Relaxed structures from a DFT study of Pd on Ru's site at the basal ⟨a⟩ edge dislocation in Ru (P63/mmc)

They can include metastable forms and reference structures, such as a clean host or a free molecule. Learned potentials proposed many of the starting structures, and made any amorphous part.

The defect in the dipole's cell (PdRu743), relaxed in PBEsol with the first 504 atoms held:
744
Lattice="41.8698 0 0 0.0729 25.5336 2.3305 0 0 9.3219" pbc="T T T"
Ru 9.901 5.577 0.554
Ru 4.471 1.298 0.74
Ru 15.733 1.311 0.733
Ru 7.262 1.406 0.698
Ru 10.095 1.443 0.69
Ru 12.938 1.419 0.696
Ru 4.173 5.471 0.749
Ru 16.022 5.474 0.738
Ru 7.103 5.578 0.681
Ru 13.245 5.621 0.669
Ru 24.102 0.865 0.804
Ru 21.319 1.009 0.784
Ru 1.676 1.15 0.764
Ru 18.534 1.159 0.763
Ru 29.698 4.915 0.788
Ru 32.416 4.92 0.789
Ru 26.981 4.971 0.786
Ru 35.134 4.976 0.785
Ru 24.264 5.072 0.781
Ru 37.849 5.077 0.781
Ru 21.541 5.201 0.775
Ru 40.57 5.202 0.775
Ru 1.43 5.335 0.768
Ru 18.815 5.339 0.767
Ru 8.628 3.496 1.405
Ru 11.547 3.532 1.365
Ru 0.19 3.17 1.537
Ru 20.036 3.173 1.536
Ru 2.963 3.311 1.514
Ru 17.249 3.324 1.504
Ru 5.788 3.47 1.456
Ru 14.428 3.473 1.461
Ru 31.063 7.032 1.546
Ru 25.691 7.139 1.548
Ru 28.376 7.061 1.546
Ru 33.751 7.065 1.547
Ru 36.436 7.144 1.549
Ru 25.809 11.398 1.529
Ru 23.187 11.537 1.545
Ru 23.345 15.846 1.531
Ru 25.554 2.906 1.566
Ru 22.799 3.031 1.552
Ru 23.013 7.254 1.551
Ru 39.115 7.257 1.551
Ru 20.35 7.39 1.56
Ru 41.782 7.389 1.557
Ru 2.553 7.53 1.575
Ru 17.712 7.539 1.58
Ru 5.15 7.698 1.622
Ru 15.136 7.723 1.636
Ru 20.576 11.691 1.563
Ru 41.578 11.687 1.561
Ru 2.316 11.837 1.58
Ru 17.971 11.848 1.583
Ru 4.92 11.984 1.602
Ru 15.368 11.998 1.605
Ru 7.533 12.089 1.621
Ru 10.146 12.115 1.636
Ru 12.755 12.094 1.623
Ru 20.738 16.004 1.55
Ru 2.19 16.139 1.56
Ru 18.112 16.15 1.561
Ru 4.835 16.262 1.568
Ru 7.493 16.35 1.574
Ru 15.468 16.273 1.569
Ru 10.153 16.38 1.577
Ru 12.812 16.356 1.575
Ru 7.663 7.888 1.708
Ru 12.62 7.874 1.74
Ru 10.159 7.818 1.769
Ru 11.422 5.6 2.842
Ru 8.68 5.588 2.918
Ru 8.665 1.425 3.028
Ru 11.523 1.447 3.008
Ru 14.332 1.374 3.049
Ru 5.598 5.536 3.048
Ru 25.491 0.802 3.143
Ru 22.711 0.936 3.125
Ru 19.927 1.083 3.104
Ru 3.072 1.224 3.084
Ru 17.135 1.235 3.081
Ru 5.876 1.366 3.051
Ru 28.34 4.937 3.118
Ru 31.057 4.91 3.119
Ru 25.622 5.018 3.114
Ru 36.492 5.023 3.114
Ru 22.904 5.135 3.109
Ru 39.209 5.138 3.109
Ru 0.062 5.268 3.103
Ru 20.179 5.269 3.102
Ru 2.804 5.402 3.094
Ru 17.424 5.408 3.087
Ru 14.637 5.551 3.055
Ru 28.409 9.181 3.082
Ru 31.069 9.156 3.08
Ru 33.728 9.185 3.083
Ru 25.753 9.265 3.088
Ru 36.386 9.271 3.089
Ru 23.11 9.389 3.096
Ru 39.031 9.393 3.096
Ru 20.483 9.535 3.108
Ru 41.662 9.532 3.106
Ru 2.405 9.682 3.123
Ru 17.877 9.694 3.126
Ru 23.251 13.691 3.074
Ru 20.646 13.848 3.094
Ru 2.259 13.991 3.11
Ru 18.035 14.002 3.112
Ru 4.883 14.128 3.126
Ru 15.413 14.139 3.127
Ru 7.516 14.218 3.138
Ru 12.781 14.225 3.141
Ru 10.149 14.255 3.145
Ru 23.505 17.998 3.076
Ru 20.871 18.149 3.099
Ru 18.208 18.285 3.106
Ru 4.784 18.389 3.108
Ru 15.529 18.399 3.109
Ru 7.47 18.469 3.11
Ru 10.157 18.503 3.111
Ru 12.845 18.476 3.11
Ru 21.185 22.365 3.122
Ru 18.419 22.509 3.104
Ru 4.67 22.621 3.091
Ru 15.664 22.633 3.09
Ru 7.418 22.709 3.08
Ru 10.166 22.745 3.076
Ru 12.916 22.717 3.08
Ru 4.992 9.849 3.151
Ru 15.295 9.866 3.158
Ru 7.577 9.971 3.202
Ru 10.145 9.992 3.228
Ru 12.716 9.982 3.209
Ru 10.095 3.496 3.707
Ru 12.965 3.523 3.729
Ru 4.374 3.387 3.818
Ru 15.847 3.402 3.819
Ru 7.219 3.535 3.766
Ru 6.004 24.78 3.836
Ru 14.339 24.794 3.835
Ru 8.776 24.852 3.818
Ru 11.563 24.857 3.816
Ru 26.929 2.857 3.902
Ru 24.178 2.965 3.89
Ru 21.42 3.101 3.875
Ru 40.679 3.101 3.876
Ru 1.574 3.241 3.858
Ru 18.645 3.248 3.851
Ru 29.719 7.038 3.877
Ru 32.407 7.041 3.877
Ru 27.032 7.095 3.877
Ru 35.094 7.098 3.878
Ru 24.351 7.192 3.88
Ru 37.776 7.198 3.88
Ru 21.679 7.32 3.885
Ru 40.451 7.322 3.884
Ru 1.236 7.458 3.894
Ru 19.028 7.463 3.896
Ru 3.858 7.61 3.922
Ru 16.419 7.627 3.931
Ru 27.124 11.348 3.852
Ru 24.496 11.463 3.868
Ru 21.881 11.614 3.884
Ru 1.012 11.762 3.901
Ru 19.273 11.769 3.903
Ru 3.618 11.914 3.922
Ru 16.671 11.926 3.925
Ru 6.225 12.043 3.942
Ru 14.065 12.057 3.946
Ru 22.046 15.927 3.871
Ru 19.427 16.079 3.886
Ru 3.511 16.205 3.895
Ru 16.792 16.215 3.895
Ru 6.163 16.311 3.901
Ru 14.141 16.321 3.902
Ru 8.823 16.374 3.906
Ru 11.482 16.376 3.906
Ru 22.414 20.2 3.89
Ru 19.677 20.339 3.882
Ru 3.369 20.455 3.876
Ru 16.955 20.466 3.876
Ru 6.086 20.557 3.871
Ru 8.803 20.618 3.868
Ru 11.521 20.618 3.868
Ru 14.239 20.567 3.871
Ru 22.684 24.381 3.895
Ru 19.899 24.53 3.872
Ru 3.228 24.663 3.855
Ru 17.116 24.674 3.852
Ru 6.408 7.809 3.983
Ru 13.884 7.835 4.021
Ru 8.841 12.116 3.961
Ru 11.449 12.112 3.962
Ru 8.9 7.882 4.086
Ru 11.399 7.853 4.086
Ru 10.269 5.571 5.209
Ru 13.051 5.58 5.301
Ru 21.319 1.009 5.445
Ru 1.677 1.151 5.426
Ru 18.533 1.158 5.423
Ru 4.471 1.296 5.399
Ru 15.732 1.314 5.398
Ru 7.263 1.408 5.362
Ru 10.099 1.441 5.35
Ru 12.938 1.415 5.354
Ru 29.699 4.918 5.45
Ru 32.417 4.917 5.449
Ru 26.981 4.971 5.446
Ru 35.133 4.976 5.447
Ru 24.264 5.072 5.442
Ru 37.85 5.078 5.442
Ru 21.542 5.2 5.436
Ru 40.57 5.203 5.437
Ru 1.424 5.335 5.429
Ru 18.805 5.34 5.428
Ru 4.2 5.466 5.408
Ru 16.055 5.485 5.403
Ru 6.974 5.611 5.356
Ru 27.08 9.217 5.416
Ru 29.738 9.161 5.411
Ru 32.398 9.161 5.412
Ru 35.058 9.222 5.416
Ru 24.429 9.324 5.422
Ru 37.711 9.328 5.423
Ru 21.794 9.461 5.431
Ru 40.349 9.462 5.431
Ru 1.101 9.605 5.444
Ru 19.177 9.613 5.447
Ru 24.552 13.614 5.393
Ru 21.949 13.77 5.415
Ru 19.341 13.926 5.434
Ru 3.57 14.062 5.449
Ru 22.193 18.076 5.422
Ru 19.542 18.219 5.433
Ru 3.444 18.335 5.437
Ru 16.87 18.346 5.438
Ru 6.126 18.435 5.439
Ru 14.188 18.442 5.44
Ru 8.813 18.493 5.441
Ru 11.502 18.498 5.441
Ru 19.799 22.439 5.442
Ru 3.295 22.563 5.428
Ru 17.041 22.574 5.428
Ru 6.044 22.671 5.416
Ru 8.793 22.734 5.408
Ru 11.54 22.739 5.406
Ru 14.29 22.681 5.415
Ru 24.102 0.865 5.465
Ru 3.703 9.761 5.466
Ru 16.585 9.782 5.469
Ru 6.28 9.925 5.505
Ru 14.003 9.938 5.516
Ru 16.725 14.076 5.45
Ru 6.198 14.183 5.463
Ru 8.833 14.246 5.474
Ru 14.098 14.19 5.466
Ru 11.465 14.251 5.474
Ru 22.573 22.291 5.466
Ru 8.864 9.995 5.552
Ru 11.425 9.997 5.553
Ru 8.654 3.524 6.037
Ru 5.778 3.46 6.131
Ru 11.563 3.492 6.06
Ru 14.411 3.491 6.104
Ru 10.173 24.868 6.145
Ru 25.555 2.905 6.227
Ru 22.8 3.03 6.213
Ru 0.189 3.17 6.199
Ru 20.034 3.174 6.195
Ru 2.968 3.313 6.171
Ru 17.253 3.323 6.17
Ru 31.063 7.032 6.207
Ru 25.691 7.139 6.209
Ru 28.375 7.061 6.207
Ru 33.75 7.065 6.208
Ru 36.436 7.144 6.209
Ru 23.013 7.254 6.212
Ru 39.115 7.258 6.212
Ru 20.35 7.39 6.219
Ru 41.782 7.389 6.219
Ru 2.556 7.528 6.234
Ru 17.717 7.541 6.242
Ru 25.809 11.4 6.19
Ru 23.187 11.538 6.206
Ru 20.576 11.691 6.224
Ru 41.578 11.687 6.222
Ru 2.316 11.837 6.241
Ru 17.971 11.849 6.244
Ru 23.345 15.846 6.192
Ru 20.739 16.005 6.21
Ru 2.19 16.139 6.221
Ru 18.112 16.15 6.222
Ru 4.835 16.262 6.229
Ru 7.493 16.349 6.235
Ru 15.468 16.273 6.23
Ru 10.152 16.38 6.238
Ru 12.812 16.356 6.235
Ru 21.04 20.27 6.215
Ru 18.316 20.404 6.209
Ru 4.727 20.509 6.204
Ru 15.597 20.52 6.204
Ru 7.445 20.594 6.2
Ru 10.162 20.626 6.198
Ru 12.879 20.6 6.2
Ru 24.083 24.305 6.236
Ru 21.291 24.456 6.213
Ru 1.84 24.595 6.194
Ru 18.507 24.604 6.193
Ru 4.617 24.726 6.174
Ru 15.727 24.736 6.174
Ru 7.388 24.823 6.159
Ru 12.949 24.831 6.153
Ru 5.148 7.696 6.282
Ru 15.139 7.734 6.302
Ru 4.92 11.984 6.263
Ru 15.369 11.998 6.266
Ru 7.533 12.088 6.28
Ru 10.145 12.115 6.297
Ru 12.755 12.094 6.286
Ru 10.139 7.82 6.431
Ru 7.669 7.877 6.381
Ru 12.633 7.89 6.387
Ru 8.727 5.606 7.514
Ru 11.46 5.591 7.553
Ru 3.073 1.223 7.745
Ru 17.135 1.237 7.741
Ru 5.872 1.363 7.715
Ru 8.673 1.441 7.674
Ru 11.529 1.432 7.689
Ru 14.325 1.382 7.705
Ru 5.578 5.539 7.727
Ru 14.614 5.551 7.693
Ru 28.409 9.181 7.743
Ru 31.068 9.156 7.74
Ru 33.728 9.184 7.744
Ru 25.753 9.266 7.749
Ru 23.251 13.691 7.735
Ru 23.509 18.001 7.739
Ru 7.418 22.709 7.742
Ru 10.167 22.744 7.737
Ru 12.915 22.716 7.74
Ru 25.493 0.8 7.807
Ru 22.712 0.935 7.785
Ru 19.926 1.083 7.765
Ru 28.34 4.937 7.779
Ru 31.057 4.91 7.78
Ru 25.622 5.018 7.775
Ru 36.492 5.023 7.775
Ru 22.904 5.135 7.77
Ru 39.209 5.138 7.77
Ru 0.06 5.268 7.764
Ru 20.178 5.269 7.763
Ru 2.807 5.401 7.752
Ru 17.427 5.41 7.752
Ru 36.386 9.271 7.75
Ru 23.109 9.389 7.757
Ru 39.031 9.393 7.757
Ru 20.483 9.535 7.768
Ru 41.662 9.532 7.768
Ru 2.405 9.682 7.783
Ru 17.878 9.694 7.788
Ru 4.992 9.846 7.812
Ru 15.296 9.871 7.82
Ru 20.646 13.849 7.755
Ru 2.259 13.991 7.771
Ru 18.035 14.002 7.772
Ru 4.883 14.127 7.786
Ru 15.413 14.14 7.789
Ru 7.516 14.219 7.8
Ru 12.781 14.225 7.801
Ru 10.149 14.255 7.806
Ru 20.871 18.149 7.758
Ru 18.207 18.285 7.767
Ru 4.785 18.389 7.769
Ru 15.53 18.399 7.77
Ru 7.469 18.47 7.771
Ru 10.158 18.503 7.772
Ru 12.845 18.476 7.771
Ru 21.182 22.366 7.782
Ru 18.419 22.508 7.765
Ru 4.671 22.622 7.751
Ru 15.664 22.633 7.752
Ru 7.572 9.978 7.861
Ru 10.147 9.992 7.889
Ru 12.711 9.979 7.872
Ru 7.233 3.523 8.403
Ru 10.09 3.501 8.373
Ru 12.978 3.547 8.415
Ru 21.419 3.101 8.536
Ru 40.678 3.101 8.538
Ru 1.576 3.241 8.517
Ru 18.647 3.249 8.515
Ru 4.365 3.387 8.488
Ru 15.836 3.402 8.469
Ru 29.719 7.039 8.538
Ru 32.407 7.04 8.538
Ru 27.032 7.094 8.539
Ru 35.094 7.1 8.539
Ru 24.351 7.193 8.541
Ru 37.776 7.197 8.541
Ru 21.679 7.32 8.545
Ru 40.451 7.322 8.545
Ru 27.124 11.346 8.514
Ru 24.496 11.464 8.529
Ru 21.881 11.613 8.545
Ru 22.045 15.927 8.533
Ru 19.428 16.078 8.547
Ru 19.678 20.338 8.543
Ru 3.37 20.455 8.537
Ru 16.956 20.466 8.537
Ru 6.086 20.557 8.532
Ru 8.803 20.615 8.529
Ru 11.521 20.622 8.529
Ru 14.238 20.566 8.532
Ru 19.899 24.531 8.533
Ru 3.229 24.663 8.515
Ru 17.116 24.675 8.513
Ru 6.003 24.781 8.498
Ru 8.778 24.85 8.479
Ru 14.338 24.793 8.495
Ru 11.565 24.858 8.479
Ru 26.929 2.857 8.563
Ru 24.178 2.964 8.551
Ru 1.237 7.458 8.554
Ru 19.03 7.463 8.559
Ru 3.858 7.607 8.583
Ru 16.42 7.631 8.595
Ru 1.012 11.762 8.562
Ru 19.273 11.769 8.564
Ru 3.618 11.912 8.583
Ru 16.671 11.928 8.587
Ru 6.224 12.047 8.604
Ru 8.841 12.112 8.62
Ru 11.449 12.118 8.625
Ru 14.064 12.053 8.607
Ru 3.511 16.204 8.556
Ru 16.792 16.216 8.557
Ru 6.163 16.312 8.562
Ru 14.141 16.32 8.564
Ru 8.823 16.373 8.567
Ru 11.483 16.377 8.567
Ru 22.405 20.2 8.551
Ru 22.684 24.38 8.554
Ru 6.411 7.811 8.66
Ru 13.888 7.837 8.66
Ru 8.905 7.877 8.739
Ru 11.405 7.865 8.753
Ru 27.08 9.218 10.076
Ru 29.738 9.159 10.072
Ru 32.398 9.162 10.073
Ru 35.058 9.221 10.077
Ru 24.429 9.323 10.083
Ru 37.71 9.328 10.084
Ru 21.794 9.461 10.093
Ru 40.349 9.461 10.092
Ru 1.102 9.605 10.105
Ru 19.177 9.613 10.107
Ru 3.701 9.763 10.126
Ru 16.581 9.779 10.133
Ru 24.551 13.611 10.053
Ru 21.949 13.771 10.076
Ru 19.341 13.926 10.095
Ru 3.57 14.063 10.11
Ru 16.725 14.075 10.112
Ru 6.198 14.181 10.124
Ru 8.833 14.248 10.134
Ru 11.465 14.249 10.136
Ru 14.098 14.192 10.126
Ru 22.192 18.076 10.081
Ru 19.542 18.219 10.095
Ru 3.444 18.335 10.098
Ru 16.87 18.346 10.099
Ru 6.126 18.434 10.101
Ru 14.188 18.444 10.101
Ru 8.813 18.495 10.102
Ru 11.502 18.497 10.102
Ru 22.571 22.291 10.124
Ru 19.8 22.439 10.104
Ru 3.295 22.563 10.089
Ru 17.041 22.575 10.089
Ru 6.044 22.671 10.077
Ru 8.793 22.735 10.068
Ru 11.541 22.739 10.069
Ru 14.289 22.68 10.076
Ru 6.283 9.923 10.167
Ru 14.004 9.938 10.177
Ru 8.863 10.001 10.21
Ru 11.424 9.991 10.218
Ru 4.617 24.724 10.837
Ru 15.725 24.739 10.833
Ru 7.392 24.823 10.816
Ru 12.953 24.833 10.817
Ru 10.167 24.869 10.807
Ru 21.041 20.27 10.877
Ru 18.316 20.404 10.87
Ru 4.728 20.509 10.865
Ru 15.597 20.52 10.865
Ru 7.445 20.593 10.861
Ru 10.162 20.626 10.859
Ru 12.88 20.6 10.861
Ru 24.082 24.303 10.898
Ru 21.292 24.456 10.874
Ru 1.84 24.595 10.855
Ru 18.506 24.604 10.854
Ru 26.875 0.75 0.822
Ru 29.647 0.686 0.841
Ru 32.435 0.684 0.841
Ru 35.211 0.747 0.823
Ru 37.985 0.865 0.805
Ru 40.765 1.006 0.785
Ru 31.083 15.548 1.425
Ru 28.517 15.56 1.446
Ru 33.655 15.559 1.444
Ru 28.441 11.313 1.516
Ru 31.073 11.28 1.511
Ru 33.706 11.315 1.516
Ru 36.339 11.399 1.53
Ru 38.964 11.537 1.544
Ru 25.93 15.671 1.499
Ru 36.24 15.672 1.496
Ru 38.825 15.844 1.531
Ru 41.433 15.997 1.549
Ru 28.301 2.824 1.578
Ru 31.05 2.795 1.581
Ru 33.799 2.821 1.577
Ru 36.546 2.91 1.567
Ru 39.298 3.032 1.554
Ru 28.6 17.645 2.932
Ru 33.587 17.626 2.918
Ru 31.107 17.735 2.88
Ru 28.468 13.443 3.032
Ru 31.08 13.423 3.018
Ru 33.69 13.443 3.033
Ru 26.091 17.811 3.021
Ru 36.093 17.807 3.025
Ru 36.596 0.798 3.146
Ru 39.374 0.934 3.125
Ru 0.286 1.078 3.106
Ru 33.775 4.941 3.117
Ru 25.854 13.541 3.052
Ru 36.306 13.543 3.051
Ru 38.91 13.688 3.073
Ru 41.517 13.842 3.093
Ru 38.68 17.99 3.077
Ru 41.312 18.143 3.099
Ru 2.107 18.274 3.105
Ru 23.961 22.217 3.147
Ru 38.24 22.216 3.149
Ru 41.026 22.359 3.123
Ru 1.917 22.499 3.104
Ru 28.265 0.71 3.165
Ru 31.04 0.672 3.176
Ru 33.827 0.709 3.162
Ru 26.793 22.051 3.212
Ru 35.441 22.077 3.193
Ru 32.505 22.039 3.283
Ru 29.637 22.05 3.26
Ru 29.758 11.286 3.843
Ru 32.389 11.289 3.842
Ru 29.803 15.538 3.763
Ru 32.362 15.545 3.76
Ru 27.223 15.602 3.803
Ru 34.949 15.599 3.802
Ru 24.64 15.759 3.849
Ru 37.53 15.757 3.846
Ru 29.677 2.801 3.911
Ru 32.426 2.802 3.91
Ru 35.172 2.862 3.903
Ru 37.921 2.966 3.891
Ru 35.023 11.35 3.853
Ru 37.653 11.464 3.867
Ru 40.272 11.612 3.883
Ru 40.126 15.921 3.871
Ru 0.876 16.07 3.886
Ru 37.052 20.047 3.912
Ru 25.156 20.053 3.914
Ru 39.776 20.196 3.888
Ru 0.653 20.329 3.882
Ru 25.479 24.227 3.92
Ru 36.74 24.228 3.923
Ru 39.535 24.377 3.894
Ru 0.449 24.523 3.874
Pd 34.096 19.935 4.006
Ru 28.146 19.961 4.013
Ru 28.269 24.129 3.964
Ru 31.098 24.105 3.973
Ru 33.942 24.116 3.959
Ru 30.891 19.959 4.117
Ru 29.842 17.676 5.229
Ru 32.347 17.67 5.223
Ru 27.349 17.706 5.302
Ru 34.845 17.694 5.317
Ru 40.764 1.006 5.445
Ru 29.776 13.425 5.354
Ru 32.384 13.422 5.353
Ru 27.159 13.482 5.372
Ru 35 13.486 5.373
Ru 37.608 13.614 5.392
Ru 40.212 13.766 5.414
Ru 0.953 13.917 5.433
Ru 24.808 17.914 5.389
Ru 37.38 17.913 5.389
Ru 39.991 18.07 5.422
Ru 0.772 18.21 5.433
Ru 0.537 22.43 5.443
Ru 26.875 0.749 5.483
Ru 29.65 0.686 5.502
Ru 32.438 0.683 5.503
Ru 35.21 0.748 5.485
Ru 37.985 0.865 5.465
Ru 25.366 22.137 5.498
Ru 36.829 22.13 5.504
Ru 39.639 22.289 5.464
Ru 28.229 22.021 5.585
Ru 31.097 22.044 5.61
Ru 33.971 22.032 5.58
Ru 31.086 15.549 6.084
Ru 28.512 15.555 6.111
Ru 33.653 15.562 6.108
Ru 28.301 2.824 6.237
Ru 31.051 2.793 6.242
Ru 33.799 2.824 6.24
Ru 36.547 2.909 6.228
Ru 39.299 3.031 6.214
Ru 28.441 11.313 6.177
Ru 31.073 11.282 6.171
Ru 33.706 11.314 6.178
Ru 36.339 11.401 6.19
Ru 38.964 11.537 6.205
Ru 25.931 15.676 6.161
Ru 36.24 15.677 6.159
Ru 38.825 15.843 6.192
Ru 41.434 15.998 6.21
Ru 23.791 20.13 6.231
Ru 38.41 20.126 6.228
Ru 41.157 20.263 6.215
Ru 2.009 20.394 6.209
Ru 38.137 24.298 6.237
Ru 40.928 24.451 6.215
Ru 26.577 19.989 6.262
Ru 35.636 19.976 6.298
Ru 29.682 24.095 6.31
Ru 32.537 24.114 6.297
Ru 26.877 24.168 6.27
Ru 35.333 24.162 6.277
Ru 32.429 19.941 6.45
Ru 29.71 19.943 6.464
Ru 31.082 17.722 7.544
Ru 28.611 17.662 7.583
Ru 33.583 17.653 7.592
Ru 28.468 13.444 7.695
Ru 31.079 13.422 7.679
Ru 33.69 13.447 7.693
Ru 25.854 13.542 7.713
Ru 36.305 13.542 7.712
Ru 38.91 13.688 7.734
Ru 26.092 17.819 7.685
Ru 36.094 17.801 7.691
Ru 38.675 17.996 7.739
Ru 28.26 0.71 7.823
Ru 31.045 0.673 7.835
Ru 33.822 0.706 7.828
Ru 36.596 0.804 7.804
Ru 39.376 0.935 7.786
Ru 0.285 1.078 7.767
Ru 33.774 4.94 7.779
Ru 41.517 13.842 7.754
Ru 41.313 18.142 7.759
Ru 2.106 18.275 7.767
Ru 23.965 22.215 7.813
Ru 38.243 22.213 7.809
Ru 41.024 22.36 7.782
Ru 1.917 22.499 7.766
Ru 35.401 22.049 7.874
Ru 26.781 22.068 7.856
Ru 32.558 22.051 7.925
Ru 29.653 22.014 7.951
Ru 29.803 15.544 8.421
Ru 32.365 15.543 8.422
Ru 29.758 11.289 8.503
Ru 32.389 11.288 8.503
Ru 35.023 11.351 8.513
Ru 37.653 11.467 8.528
Ru 40.272 11.611 8.544
Ru 27.221 15.601 8.465
Ru 34.945 15.604 8.465
Ru 24.643 15.762 8.508
Ru 37.53 15.757 8.509
Ru 40.126 15.921 8.532
Ru 0.875 16.07 8.547
Ru 0.647 20.33 8.543
Ru 0.447 24.523 8.534
Ru 29.676 2.801 8.57
Ru 32.424 2.802 8.573
Ru 35.174 2.861 8.565
Ru 37.922 2.967 8.552
Ru 27.967 19.92 8.647
Ru 25.191 20.063 8.578
Ru 37.014 20.057 8.576
Ru 39.788 20.194 8.551
Ru 28.27 24.126 8.622
Ru 31.105 24.1 8.631
Ru 33.946 24.122 8.633
Ru 25.479 24.23 8.585
Ru 36.735 24.226 8.581
Ru 39.537 24.378 8.555
Ru 34.031 19.962 8.679
Ru 31.262 19.967 8.775
Ru 29.837 17.666 9.883
Ru 32.341 17.677 9.893
Ru 29.776 13.419 10.014
Ru 32.383 13.426 10.015
Ru 27.159 13.486 10.034
Ru 35 13.485 10.033
Ru 27.346 17.706 9.982
Ru 34.83 17.713 9.965
Ru 24.807 17.911 10.047
Ru 37.379 17.911 10.044
Ru 37.608 13.612 10.054
Ru 40.213 13.767 10.075
Ru 0.953 13.917 10.094
Ru 39.991 18.072 10.083
Ru 0.772 18.21 10.094
Ru 39.638 22.288 10.125
Ru 0.538 22.431 10.104
Ru 28.219 21.999 10.222
Ru 25.374 22.138 10.17
Ru 36.847 22.139 10.157
Ru 31.085 22.047 10.267
Ru 33.967 22.01 10.262
Ru 26.597 19.989 10.945
Ru 35.656 19.974 10.904
Ru 23.788 20.128 10.888
Ru 38.412 20.124 10.891
Ru 41.158 20.263 10.876
Ru 2.009 20.394 10.87
Ru 26.883 24.161 10.935
Ru 35.344 24.163 10.933
Ru 38.139 24.305 10.898
Ru 40.929 24.451 10.876
Ru 29.673 24.114 10.954
Ru 32.524 24.098 10.968
Ru 29.679 19.949 11.082
Ru 32.39 19.949 11.11
